Nb<sub>2</sub>TaC<sub>2</sub> (space group No. 166) by r2SCAN+SOC -> cell volume per atom 12.9 Å³/atom